First-principles data

At the PBEsol level, the PdAuIn2(1 1 0) surface (P4/mmm, #123) (9.4 Å thick film) shows a surface energy of 0.69 J/m2.